Crystal  Symmetry  Theory  Formation energy [eV/atom]
CrHfN2  I4_1/amd  DFT (PBEsol)  -1.27